Simulation summary

GGA-PBEsol gives wurtzite AlN co-doped with Mg (6.25% of cation sites) and Mo (2.08% of cation sites) (0 GPa, Al44Mg3MoN48 quasirandom supercell, single configuration, one polar domain) (remark: not checked against measurements) an elastic stiffness constant C11 of 354 GPa, an elastic stiffness constant C12 of 134 GPa, an elastic stiffness constant C13 of 107 GPa, an elastic stiffness constant C33 of 308 GPa and an elastic stiffness constant C44 of 104 GPa.

GGA-PBEsol predicts that vacancy-compensated Sm-doped Pca2₁ ZrO2, Sm on 6.25% of cation sites and vacancies on 1.56% of O sites (stress-free, one Zr30Sm2O63 SQS, monodomain, 1 = long axis, 3 = polarization direction with fluorite as the nonpolar reference) (remark: not checked against measurements) has an elastic stiffness constant C11 of 341 GPa, an elastic stiffness constant C22 of 355 GPa, an elastic stiffness constant C33 of 349 GPa, an elastic stiffness constant C23 of 121 GPa, an elastic stiffness constant C13 of 111 GPa and an elastic stiffness constant C12 of 140 GPa.

r²SCAN gives wurtzite AlN co-doped with Ca (16.7% of cation sites) and Si (16.7% of cation sites) ((0001) layer biaxially strained by +1%, one quasi-random Al32Ca8Si8N48 structure, one polar domain) (remark: not checked against measurements) an elastic stiffness constant C11 of 298 GPa, an elastic stiffness constant C12 of 115 GPa, an elastic stiffness constant C13 of 97 GPa, an elastic stiffness constant C33 of 278 GPa and an elastic stiffness constant C44 of 97 GPa.

GGA-PBEsol gives wurtzite-type AlN with boron substituted on 8.33% of the cation sites ((0001) layer biaxially strained by -2%, one quasi-random Al44B4N48 structure, one polar domain) (remark: not checked against measurements) an elastic stiffness constant C11 of 434 GPa, an elastic stiffness constant C12 of 171 GPa, an elastic stiffness constant C13 of 115 GPa, an elastic stiffness constant C33 of 421 GPa and an elastic stiffness constant C44 of 109 GPa.

HSE predicts that wurtzite ZnS with Cd on 25% of the cation sites (stress-free, one quasi-random Zn36Cd12S48 cell, single domain) (remark: not checked against measurements) has an elastic stiffness constant C11 of 111 GPa, an elastic stiffness constant C12 of 54 GPa, an elastic stiffness constant C13 of 43 GPa, an elastic stiffness constant C33 of 127 GPa and an elastic stiffness constant C44 of 25 GPa.

HSE predicts that yttrium-doped wurtzite AlN (16.7% of cation sites) with dopants only in alternate basal planes (single-domain configuration, supercell of Al40Y8N48, σij = 0 for all components) (remark: not checked against measurements) has an elastic stiffness constant C11 of 316 GPa, an elastic stiffness constant C12 of 133 GPa, an elastic stiffness constant C13 of 118 GPa, an elastic stiffness constant C33 of 298 GPa and an elastic stiffness constant C44 of 90 GPa.

GGA-PBEsol predicts that vacancy-compensated Ga-doped Pca2₁ Hf0.5Zr0.5O2, Ga on 6.25% of cation sites and vacancies on 1.56% of O sites (film orientation (111), biaxial strain 0%, alloy model: one Hf15Zr15Ga2O63 SQS, domain state: single, tensor axes: 1 = long axis, 3 = P direction from the fluorite reference) (remark: not checked against measurements) has an elastic stiffness constant C11 of 330 GPa, an elastic stiffness constant C22 of 375 GPa, an elastic stiffness constant C33 of 380 GPa, an elastic stiffness constant C23 of 130 GPa, an elastic stiffness constant C13 of 106 GPa and an elastic stiffness constant C12 of 133 GPa.

DFT-LDA predicts that Hf0.5Zr0.5O2 (Pca2₁) doped with Te at 12.5% of the cation sublattice (stress-free, one Hf14Zr14Te4O64 SQS, monodomain, 1 = long axis, 3 = polarization direction with fluorite as the nonpolar reference) (remark: not checked against measurements) has an elastic stiffness constant C11 of 378 GPa, an elastic stiffness constant C22 of 363 GPa, an elastic stiffness constant C33 of 357 GPa, an elastic stiffness constant C23 of 131 GPa, an elastic stiffness constant C13 of 128 GPa and an elastic stiffness constant C12 of 166 GPa.